Simulation summary

Compound	Space group	System	Method	Density of states within about 0.4 eV of the Fermi energy [states/eV per atom]
ordered WZrS₃.₅Se₀.₅	P3m1	at the lattice parameters of W₂Mo₂S₇Se	TM	0.327